Calculated properties

crystal & symmetry & method & calculated minimum vertical band gap [eV] \\
\hline
GaNaH4 & P42/nmc, No. 137 & HSE06@PBE & 4.876 \\